Computed values

Compound; Space group; Case; Method; Remark; Smallest-magnitude principal value of the ²⁹Si hyperfine tensor [MHz]; Median-magnitude eigenvalue of A(²⁹Si) [MHz]; ²⁹Si HF tensor principal value Aii (largest in magnitude) [MHz]
beta-silicon nitride; P63/m, No. 176; vanadium atom occupying a Si lattice site, charge -2, spin 3/2, about Cs symmetry, nucleus: Si with 4 N at 1.63 to 1.76 Å, 2.95 Å from the atom with the most spin, mean of 2 alike; HSE06 hybrid DFT; the isotropic part lacks core polarization; -5.95; -7.26; -8.52